Calculated properties

We ran r²SCAN+U shifted to the HSE06 gap on BaVO3 (space group P1) and found that its long-wavelength refractive index is 2.49, its ion-clamped dielectric constant is 6.22, its n(589 nm) is 2.58, its birefringence in the long-wavelength limit is 0.234, its birefringence at 589 nm is 0.663 and its direct optical absorption onset E_onset at 1 μm⁻¹ is 1.76 eV.
We ran r²SCAN+U+rVV10 on SrFe2Cl8 (space group C2/c, no. 15) and found that its distance between the nearest iron and chlorine atoms is 2.15 Å and its distance between the nearest strontium and chlorine atoms is 2.90 Å.
When Ni3Rh2 (space group Immm) is calculated with r2SCAN, the Ni 3d PDOS at EF (states/eV/Ni atom) is 0.91 and the Rh 4d PDOS at EF (states/eV/Rh atom) is 0.85.
We ran r²SCAN+U on Mg2NiWO6 (space group P21/c, no. 14) and found that its C44 is 82.0 GPa, its C55 is 89.1 GPa, its C66 is 80.3 GPa, its C15 is 0.9 GPa, its C25 is -2.1 GPa and its C35 is 8.5 GPa.
We ran r2SCAN on BaMgZn2Al (space group I4mm, no. 107) and found that its σ_abs/V for a small spherical nanoparticle in water at λ = 400–700 nm is 21 μm²/μm³ and its σ_abs/V for a small spherical nanoparticle in water at λ = 700–1350 nm is 5.0 μm²/μm³.
We ran r2SCAN on Au2GeBi2 (space group P-1) and found that its volume per atom is 25 Å³ per atom.
We ran r2SCAN on RbTlMgF4 (space group I4mm, no. 107) and found that its distance between the nearest magnesium and fluorine atoms is 1.97 Å, its distance between the nearest thallium and fluorine atoms is 2.85 Å and its distance between the nearest rubidium and fluorine atoms is 2.86 Å.
When ScZrC (space group P21/c, no. 14) is calculated with r2SCAN, the number of electrons in occupied 3d states per Sc atom is 1.7, the centroid of the occupied Sc 3d PDOS (EF = 0) is -1.76 eV, the number of electrons in occupied 4d states per Zr atom is 2.9, the centroid of the occupied Zr 4d PDOS (EF = 0) is -2.10 eV, the number of electrons in occupied 2p states per C atom is 3.4 and the centroid of the occupied C 2p PDOS (EF = 0) is -2.83 eV.